r²SCAN run on ScRbTe2 (R-3m) finished: calculated smallest direct gap = 1.657 eV
HSE06+D3 run on POF (P2_1), neutral missing F atom (v(F)), 36-atom supercell finished: mean outward shift of the defect site's first shell of neighbours = -0.254 Å, largest shift of a host atom = 0.267 Å
PBEsol run on Cu2HgSiSeTe3 (Cm), Cd substituting for Hg, 1 in 4 finished: substitution energy = -0.46 eV
PBEsol run on Cu4Ag (I4/mmm) finished: volume = 12.4 Å³ per atom
HSE06 run on NiCo3Mn4 (P4/mmm) finished: net moment = 2.48 μB per atom
BEEF-vdW run on PtPd6Au2 (C2/m), (100) surface, 16.7 Å film finished: calculated band gap = 0.00 eV
r²SCAN run on ScRbO2(110) (I-42d), 10.5 Å thick film finished: calculated band gap = 3.25 eV
SOGGA run on Al6Ag (R-3m), substitutional Cd impurity at the Ag site (Cd(Ag)), substituted fraction x = 1/4 finished: substitution energy = 0.48 eV
PBEsol run on ZrGeO4(010) (P2_1/c), 7.0 Å thick film finished: ionization potential = 7.44 eV
SOGGA run on Pd3MgO6 (Cmmm), neutral missing Mg atom (v(Mg)), 40-atom cell, chemical potentials of the pure elements (remark: doubtful) finished: defect formation energy = 7.56 eV
r2SCAN+D3(BJ) run on AlZr6As2(10-10) (P-62m), 12.7 Å thick film finished: calculated band gap = 0.00 eV
r²SCAN run on AlMnTlF6 (P312), neutral interstitial He atom (He(i)), 27-atom supercell finished: net spin moment of the cell = 15 μB, largest spin moment on one atom = 4.435 μB
PBEsol run on Sn6Ru4Gd(001) (I-42m), 9.8 Å thick film finished: work function = 4.71 eV
r²SCAN run on ordered SrSi0.25Ge0.75 (Pmm2), substitutional Al impurity at the Ge site (Al(Ge)) (site 1 of 3), substituted fraction x = 1/12 finished: density of states within about 0.4 eV of the Fermi level = 0.313 states/eV per atom
r²SCAN run on NiGe(001) (P4/nmm), 19.2 Å thick film finished: calculated band gap = 0.00 eV
TM run on GaBaSbF(100) (P4/nmm), 4.8 Å thick film finished: work function = 3.58 eV